Calculated properties

Formula & Space group & Functional & Remark & Result \\
\hline
Pt$_2$Sb$_3$ & P6$_3$/mmc & revPBE & doubtful & N(E) within ~0.2 eV of E$_F$ 0.594 states/eV per atom \\
PbFe$_2$ZrO$_6$ & R3 & LDA & - & computed energy gap 0.76 eV \\
SrAl$_2$ZrO$_6$ & I$\bar{4}$2m & PBEsol & - & conduction-band effective mass 1.25 m0 \\
cesium chromium tribromide & C2/m & MACE-MPA-0 (machine-learned potential) & - & formation energy -1.30 eV per atom \\